compound	space group	case	functional	magnetic moment of W [μB]
ruthenium metal	P63/mmc	W solute atom at the (0001) surface, close-packed A step with fourfold microfacet, stepped (01-19) without reconstruction (A and B steps alternate, average terrace width 10.5 Å), step-attached W_ad, 8.1 Å of step per adatom	r2SCAN+rVV10 on rescaled PBEsol geometries	0.0